Computed values

formula  space group  system  functional  remark  result
Ge$_{6}$Si$_{9}$Sn  Pm, monoclinic  point defect P$_\text{Si}$ (site 1 of 9), 1-in-18 replacement  hybrid DFT (HSE06)  -  theoretical HOMO-LUMO energy gap ΔE$_{HL}$ 0.000 eV
M'-type O$_{4}$TaY  -  point defect Mo$_\text{Ta}$, 1-in-4 replacement  hybrid DFT (HSE06)  -  theoretical HOMO-LUMO energy gap ΔE$_{HL}$ 2.074 eV; net spin magnetization integrated over the cell 1 μB; maximum atom-resolved spin moment 0.819 μB
2H-AsIn  -  point defect Ru$_\text{In}$, x_Ru = 12.5%  hybrid DFT (HSE06)  -  theoretical HOMO-LUMO energy gap ΔE$_{HL}$ 0.000 eV
pilsenite (Bi$_{4}$Te$_{3}$)  -  point defect S$_\text{Te}$ (6-fold site), 1-in-12 replacement  hybrid DFT (HSE06)  doubtful: the k-points may have missed a band edge, or a crossing of bands  theoretical HOMO-LUMO energy gap ΔE$_{HL}$ 0.053 eV